- HfZrTiNi2Pd2As4 in Pm: DFT (r2SCAN) shear modulus 65.6 GPa, Young's modulus 171 GPa, Poisson ratio 0.30, density 8.67 g/cm³, hydrostatic bulk modulus 141 GPa, universal anisotropy index 0.11
- Ca3Pd4P4 in Pmmm: DFT (r2SCAN) formation energy -1.06 eV per atom
- La3Co7C2 in R-3m: DFT (r2SCAN) bulk modulus 122 GPa
- Zr5Co4Pt in P4/mmm: DFT (r2SCAN) (remark: metallic, and in good metals electrons carry most of the heat) bulk over shear modulus 2.63, longitudinal sound speed 4.91 km/s, transverse sound speed 2.47 km/s, mean sound speed 2.77 km/s, Debye temperature 320 K, minimum lattice thermal conductivity 0.83 W/(m K)
- ZrRhIr2 in P4/mmm: DFT (r2SCAN) theoretical band gap with spin-orbit coupling 0.00 eV
- Zr3Ir2PdIn2Al in Amm2, 193Ir Mössbauer spectrum: DFT (r2SCAN) isomer shift against Ir metal (Ir) 1.29 mm/s
- K2GdIrO6 in Fm-3m: DFT (r2SCAN) interband ε2 (0.5 eV) 0.81, interband ε2 (0.75 eV) 0.23, interband ε2 (1 eV) 0.34, interband ε2 (1.25 eV) 4.6, interband ε2 (1.5 eV) 5.2, interband ε2 (2 eV) 8.4
- Ba2IrPtGe in P4/nmm: DFT (r2SCAN) shear modulus 20.9 GPa, Young's modulus 55.4 GPa, Poisson ratio 0.32, density 8.49 g/cm³, hydrostatic bulk modulus 49.5 GPa, universal anisotropy index 2.7